Simulation summary

compound  case  theory  remark  system potential energy measured from that of the unperturbed target and the free projectile [eV]
CH3-functionalized amorphous SiO2 (4.1 Si-CH3 per nm²)  one impact of a neutral 25 eV Xe atom, incident along the normal, aimed at a point 0.1 Å from the highest Si atom, on a line that passes 1.28 Å from H 1.7 Å above the top and 1.40 Å from C 0.8 Å above the top, slab at 0 K, at the moment of the greatest force on the projectile  RPBE on r2SCAN geometries  not checked against measurements; one trajectory, not a mean; a learned potential made the glass  10.92
pristine (-111) facet of m-HfO2  one impact of a neutral 5 eV Cl atom, 0 K slab, normal-incidence trajectory whose line lies 0.80 Å from O 1.2 Å under the top and 1.59 Å from Hf 1.2 Å under the top, taken at the projectile's force maximum  RPBE on r2SCAN geometries  not checked against measurements; one trajectory, not a mean  3.62
bare Si(100), with buckled dimers (p(2×2))  one impact of a neutral 25 eV F atom, incident along the normal, on a line that passes 1.79 Å from Si at the top and 0.84 Å from Si 1.4 Å below the top, slab at 0 K, at the moment of the greatest force on the projectile  RPBE on r2SCAN geometries  not checked against measurements; one trajectory, not a mean  5.84
β-Si3N4(0001) with OH and NH coverages of 6.0 and 6.0 nm⁻²  one impact of a neutral 25 eV Ar atom, incident along the normal, on a line that passes 1.51 Å from H 1.1 Å above the top and 0.44 Å from H 0.5 Å above the top, slab at 0 K, at the moment of the greatest force on the projectile  DFT (r2SCAN)  not checked against measurements; one trajectory, not a mean  9.90
clean Si0.5Ge0.5(100)-p(2×2) surface with buckled dimers  one impact of a neutral 50 eV Ar atom, incident at 30° from the normal, on a line that passes 1.60 Å from Ge 1.5 Å below the top and 0.75 Å from Ge 2.9 Å below the top, slab at 0 K, at the moment of the greatest force on the projectile  PBEsol on r2SCAN geometries  not checked against measurements; one trajectory, not a mean  24.77
non-crystalline Al2O3 with F, in reconstructed form  one impact of a neutral 25 eV H atom, incident along the surface normal, on a trajectory passing 1.32 Å from the F atom 0.7 Å above the top and 1.45 Å from the Al atom 0.5 Å below the top, substrate at 0 K, at the moment of maximum force on the projectile  PBEsol on r2SCAN geometries  not checked against measurements; one trajectory, not a mean; a learned potential made the glass  12.24